{"formula": "polar Pca2₁ Hf0.5Zr0.5O2 containing Lu on 6.25% of cation sites together with compensating O-site vacancies on 1.56% of O sites", "case": "zero stress, single Hf15Zr15Lu2O63 SQS, single domain, axis 1 ∥ long axis, axis 3 ∥ P (fluorite reference)", "xc": "DFT-HSE06", "remark": "not checked against measurements", "piezoelectric constant d33 [pm/V]": -1.4, "piezoelectric constant d31 [pm/V]": -3.2, "piezoelectric constant d32 [pm/V]": -2.0, "piezoelectric constant d15 [pm/V]": -3.2, "piezoelectric constant d24 [pm/V]": 6.5, "piezoelectric constant d33,f of a clamped film (along c) [pm/V]": -2.90}
{"formula": "polar o-HfO2 co-doped with cation-site Nb (6.25%) and anion-site N (3.12%)", "case": "zero stress, single Hf30Nb2O62N2 SQS, single domain, axis 1 ∥ long axis, axis 3 ∥ P (fluorite reference)", "xc": "DFT-HSE06", "remark": "not checked against measurements", "piezoelectric constant d33 [pm/V]": -1.4, "piezoelectric constant d31 [pm/V]": -5.4, "piezoelectric constant d32 [pm/V]": -1.9, "piezoelectric constant d15 [pm/V]": -4.7, "piezoelectric constant d24 [pm/V]": 6.4, "piezoelectric constant d33,f of a clamped film (along c) [pm/V]": -3.24}
{"formula": "wurtzite GaN with Er on 4.17% of the cation sites", "case": "stress-free, one quasi-random Ga46Er2N48 cell, single domain", "xc": "DFT-PBEsol", "remark": "the same calculation in r2SCAN+rVV10 missed its lab check", "piezoelectric constant d33 [pm/V]": 3.4, "piezoelectric constant d31 [pm/V]": -1.7, "piezoelectric constant d15 [pm/V]": -3.5, "piezoelectric constant d33,f of a clamped film (along c) [pm/V]": 2.42}
{"formula": "polar Pca2₁ ZrO2 containing Lu on 18.8% of cation sites together with compensating O-site vacancies on 4.69% of O sites", "case": "zero stress, single Zr26Lu6O61 SQS, single domain, axis 1 ∥ long axis, axis 3 ∥ P (fluorite reference)", "xc": "DFT (LDA)", "remark": "not checked against measurements; the polar phase is strongly distorted; functionals disagree widely", "piezoelectric constant d33 [pm/V]": -0.6, "piezoelectric constant d33,f of a clamped film (along c) [pm/V]": -0.37}
{"formula": "yttrium-doped wurtzite Al0.83Sc0.17N (4.17% of cation sites)", "case": "stress-free, Al38Sc8Y2N48 SQS supercell, one configuration, monodomain", "xc": "DFT-HSE06", "remark": "the same calculation in r2SCAN+rVV10 missed its lab check", "piezoelectric constant d33 [pm/V]": 11.5, "piezoelectric constant d31 [pm/V]": -4.5, "piezoelectric constant d15 [pm/V]": -3.0, "piezoelectric constant d33,f of a clamped film (along c) [pm/V]": 7.34}
{"formula": "wurtzite Al0.67Sc0.33N with Ti on 12.5% of the cation sites and compensating vacancies on 4.17% of the cation sites", "case": "stress-free, one quasi-random Al24Sc16Ti6N48 cell, single domain", "xc": "r2SCAN+rVV10", "remark": "this method missed its lab check", "piezoelectric constant d33 [pm/V]": 68.2, "piezoelectric constant d31 [pm/V]": -22.5, "piezoelectric constant d15 [pm/V]": -0.9, "piezoelectric constant d33,f of a clamped film (along c) [pm/V]": 25.41}
{"formula": "polar orthorhombic (Pca21) ZrO2 with Ce on 25% of the cation sites", "case": "zero stress, single Zr24Ce8O64 SQS, single domain, axis 1 ∥ long axis, axis 3 ∥ P (fluorite reference)", "xc": "DFT-HSE06", "remark": "not checked against measurements; the polar phase is strongly distorted; functionals disagree widely", "piezoelectric constant d33 [pm/V]": -0.4, "piezoelectric constant d33,f of a clamped film (along c) [pm/V]": -1.43}
{"formula": "wurtzite GaN with B on 2.08% of the cation sites", "case": "stress-free, one quasi-random Ga47BN48 cell, single domain", "xc": "DFT-r2SCAN", "remark": "the same calculation in r2SCAN+rVV10 missed its lab check", "piezoelectric constant d33 [pm/V]": 2.3, "piezoelectric constant d31 [pm/V]": -1.2, "piezoelectric constant d15 [pm/V]": -2.7, "piezoelectric constant d33,f of a clamped film (along c) [pm/V]": 1.73}
{"formula": "orthorhombic (oIII, Pca2_1) HfO2 with 1.56% of its oxygen sites left vacant without charge compensation", "case": "0 GPa, relaxed Hf32O63 supercell, single domain, 1-axis on the long axis, 3-axis on the polarization vector as defined from cubic fluorite", "xc": "DFT-PBEsol", "remark": "not checked against measurements", "piezoelectric constant d33 [pm/V]": -2.6, "piezoelectric constant d31 [pm/V]": -2.2, "piezoelectric constant d32 [pm/V]": -1.8, "piezoelectric constant d15 [pm/V]": -2.3, "piezoelectric constant d24 [pm/V]": 7.5, "piezoelectric constant d33,f of a clamped film (along c) [pm/V]": -3.88}
{"formula": "polar Pca2₁ ZrO2 containing Er on 6.25% of cation sites together with compensating O-site vacancies on 1.56% of O sites", "case": "zero stress, single Zr30Er2O63 SQS, single domain, axis 1 ∥ long axis, axis 3 ∥ P (fluorite reference)", "xc": "DFT-PBEsol", "remark": "not checked against measurements", "piezoelectric constant d33 [pm/V]": -2.3, "piezoelectric constant d31 [pm/V]": -1.1, "piezoelectric constant d32 [pm/V]": -3.3, "piezoelectric constant d15 [pm/V]": -2.4, "piezoelectric constant d24 [pm/V]": 9.9, "piezoelectric constant d33,f of a clamped film (along c) [pm/V]": -3.85}
{"formula": "polar Pca2₁ HfO2 containing Cd on 9.38% of cation sites together with compensating O-site vacancies on 4.69% of O sites", "case": "zero stress, single Hf29Cd3O61 SQS, single domain, axis 1 ∥ long axis, axis 3 ∥ P (fluorite reference)", "xc": "DFT (LDA)", "remark": "not checked against measurements", "piezoelectric constant d33 [pm/V]": -2.4, "piezoelectric constant d31 [pm/V]": 0.7, "piezoelectric constant d32 [pm/V]": -2.4, "piezoelectric constant d15 [pm/V]": 3.8, "piezoelectric constant d24 [pm/V]": 8.1, "piezoelectric constant d33,f of a clamped film (along c) [pm/V]": -3.08}
{"formula": "wurtzite AlN with Ga on 4.17% of the cation sites and Y on 4.17% of the cation sites", "case": "stress-free, one quasi-random Al44Ga2Y2N48 cell, single domain", "xc": "DFT-HSE06", "remark": "the same calculation in r2SCAN+rVV10 missed its lab check", "piezoelectric constant d33 [pm/V]": 6.1, "piezoelectric constant d31 [pm/V]": -2.5, "piezoelectric constant d15 [pm/V]": -3.1, "piezoelectric constant d33,f of a clamped film (along c) [pm/V]": 4.44}
{"formula": "polar orthorhombic (Pca21) HfO2 with La on 3.12% of the cation sites, Sc on 3.12% of the cation sites and compensating vacancies on 1.56% of the O sites", "case": "stress-free, one quasi-random Hf30LaScO63 cell, single domain, axis 1 the long one and 3 along the polarization as counted from fluorite", "xc": "DFT (LDA)", "remark": "not checked against measurements", "piezoelectric constant d33 [pm/V]": -2.7, "piezoelectric constant d31 [pm/V]": -1.0, "piezoelectric constant d32 [pm/V]": -2.5, "piezoelectric constant d15 [pm/V]": -1.6, "piezoelectric constant d24 [pm/V]": 6.9, "piezoelectric constant d33,f of a clamped film (along c) [pm/V]": -3.93}
{"formula": "gallium-doped wurtzite Al0.75Sc0.25N (50% of cation sites)", "case": "stress-free, Ga24Sc12Al12N48 SQS supercell, one configuration, monodomain", "xc": "DFT-PBEsol", "remark": "the same calculation in r2SCAN+rVV10 missed its lab check", "piezoelectric constant d33 [pm/V]": 10.7, "piezoelectric constant d31 [pm/V]": -4.3, "piezoelectric constant d15 [pm/V]": -3.5, "piezoelectric constant d33,f of a clamped film (along c) [pm/V]": 6.67}
{"formula": "polar Pca2₁ HfO2 containing Be on 3.12% of cation sites together with compensating O-site vacancies on 1.56% of O sites", "case": "zero stress, single Hf31BeO63 SQS, single domain, axis 1 ∥ long axis, axis 3 ∥ P (fluorite reference)", "xc": "DFT-HSE06", "remark": "not checked against measurements", "piezoelectric constant d33 [pm/V]": -2.7, "piezoelectric constant d31 [pm/V]": -4.1, "piezoelectric constant d32 [pm/V]": -1.6, "piezoelectric constant d15 [pm/V]": -3.2, "piezoelectric constant d24 [pm/V]": 4.8, "piezoelectric constant d33,f of a clamped film (along c) [pm/V]": -4.20}
{"formula": "wurtzite-structure GaN containing 8.33 at.% strontium and 8.33 at.% titanium relative to total cations", "case": "stress-free, Ga40Sr4Ti4N48 SQS supercell, one configuration, monodomain", "xc": "DFT-PBEsol", "remark": "the same calculation in r2SCAN+rVV10 missed its lab check", "piezoelectric constant d33 [pm/V]": 4.2, "piezoelectric constant d31 [pm/V]": -1.9, "piezoelectric constant d15 [pm/V]": -4.2, "piezoelectric constant d33,f of a clamped film (along c) [pm/V]": 2.91}
{"formula": "cadmium-doped wurtzite ZnO (16.7% of cation sites)", "case": "stress-free, Zn40Cd8O48 SQS supercell, one configuration, monodomain", "xc": "DFT-HSE06", "remark": "the same calculation in r2SCAN+rVV10 missed its lab check", "piezoelectric constant d33 [pm/V]": 12.2, "piezoelectric constant d31 [pm/V]": -5.8, "piezoelectric constant d15 [pm/V]": -11.6, "piezoelectric constant d33,f of a clamped film (along c) [pm/V]": 6.18}
{"formula": "polar Pca2₁ HfO2 containing Dy on 6.25% of cation sites together with compensating O-site vacancies on 1.56% of O sites", "case": "zero stress, single Hf30Dy2O63 SQS, single domain, axis 1 ∥ long axis, axis 3 ∥ P (fluorite reference)", "xc": "DFT-r2SCAN", "remark": "not checked against measurements", "piezoelectric constant d33 [pm/V]": -1.6, "piezoelectric constant d31 [pm/V]": -3.2, "piezoelectric constant d32 [pm/V]": -1.9, "piezoelectric constant d15 [pm/V]": -3.2, "piezoelectric constant d24 [pm/V]": 6.6, "piezoelectric constant d33,f of a clamped film (along c) [pm/V]": -3.17}
{"formula": "boron-doped wurtzite GaN (4.17% of cation sites)", "case": "stress-free, Ga46B2N48 SQS supercell, one configuration, monodomain", "xc": "DFT-PBEsol", "remark": "the same calculation in r2SCAN+rVV10 missed its lab check", "piezoelectric constant d33 [pm/V]": 2.5, "piezoelectric constant d31 [pm/V]": -1.3, "piezoelectric constant d15 [pm/V]": -2.9, "piezoelectric constant d33,f of a clamped film (along c) [pm/V]": 1.81}
{"formula": "wurtzite GaN with Mg on 6.25% of the cation sites and compensating vacancies on 2.08% of the N sites", "case": "stress-free, Ga45Mg3N47 SQS supercell, one configuration, monodomain", "xc": "r2SCAN+rVV10", "remark": "this method missed its lab check", "piezoelectric constant d33 [pm/V]": 3.3, "piezoelectric constant d31 [pm/V]": -1.7, "piezoelectric constant d15 [pm/V]": -3.7, "piezoelectric constant d33,f of a clamped film (along c) [pm/V]": 2.36}
{"formula": "wurtzite-structure GaN containing 8.33 at.% lithium and 8.33 at.% niobium relative to total cations", "case": "stress-free, Ga40Li4Nb4N48 SQS supercell, one configuration, monodomain", "xc": "DFT-r2SCAN", "remark": "the same calculation in r2SCAN+rVV10 missed its lab check", "piezoelectric constant d33 [pm/V]": 3.6, "piezoelectric constant d31 [pm/V]": -1.7, "piezoelectric constant d15 [pm/V]": -2.4, "piezoelectric constant d33,f of a clamped film (along c) [pm/V]": 2.56}
{"formula": "polar orthorhombic (Pca21) ZrO2 with N on 3.12% of the anion sites and H on 3.12% of the anion sites", "case": "stress-free, Zr32O60N2H2 cell, single domain, axis 1 the long one and 3 along the polarization as counted from fluorite", "xc": "DFT (LDA)", "remark": "not checked against measurements", "piezoelectric constant d33 [pm/V]": -2.4, "piezoelectric constant d31 [pm/V]": -0.5, "piezoelectric constant d32 [pm/V]": -3.0, "piezoelectric constant d15 [pm/V]": -1.5, "piezoelectric constant d24 [pm/V]": 8.7, "piezoelectric constant d33,f of a clamped film (along c) [pm/V]": -3.58}
{"formula": "polar o-ZrO2 co-doped with cation-site Sc (3.12%) and anion-site Cl (1.56%)", "case": "zero stress, single Zr31ScO63Cl SQS, single domain, axis 1 ∥ long axis, axis 3 ∥ P (fluorite reference)", "xc": "DFT-r2SCAN", "remark": "not checked against measurements", "piezoelectric constant d33 [pm/V]": -2.3, "piezoelectric constant d31 [pm/V]": -4.5, "piezoelectric constant d32 [pm/V]": -3.1, "piezoelectric constant d15 [pm/V]": -4.5, "piezoelectric constant d24 [pm/V]": 8.5, "piezoelectric constant d33,f of a clamped film (along c) [pm/V]": -4.42}
{"formula": "polar orthorhombic (Pca21) ZrO2 with Sc on 6.25% of the cation sites and compensating vacancies on 1.56% of the O sites", "case": "stress-free, one quasi-random Zr30Sc2O63 cell, single domain, axis 1 the long one and 3 along the polarization as counted from fluorite", "xc": "DFT-HSE06", "remark": "not checked against measurements", "piezoelectric constant d33 [pm/V]": -1.3, "piezoelectric constant d31 [pm/V]": -3.7, "piezoelectric constant d32 [pm/V]": -2.5, "piezoelectric constant d15 [pm/V]": -3.6, "piezoelectric constant d24 [pm/V]": 7.6, "piezoelectric constant d33,f of a clamped film (along c) [pm/V]": -2.99}